Calculated properties

compound	symmetry	system	theory	remark	result
La2W4SiGe3C2	#107	ε_[110] = -0.8%, uniaxial	PET-MAD-S 1.6 (machine-learned potential)	without LO-TO splitting	highest phonon wavenumber at q = 0 (without LO–TO splitting) 781 1/cm
MnGa2S2O2	#5	-	HSE06	not the ground state	ΔEf -1.4 eV per atom
RbAlIn2Cl6	#146	-	HSE06	-	calculated energy gap 4.4 eV
Sr2RuH6	Fm-3m	+1% biaxial strain in the (001) plane	r2SCAN+D3(BJ)-ATM	without LO-TO splitting	highest phonon wavenumber at q = 0 (without LO–TO splitting) 1789 1/cm
CaPdRuSiGe	C2221	-	AM05	doubtful: it includes the strain energy of another functional's geometry	ΔEf -0.7 eV per atom
Cu2B2S3Se	#5	-2% (001) biaxial strain	TASK	-	calculated energy gap 2.1 eV
CaLu2O4	#227	-	TASK	-	CBM effective mass 0.68 m0
RbPN2	I4/mcm	-	PET-OMat-S+D3(BJ) (machine-learned potential)	-	elastic Debye temperature θD 217.5 K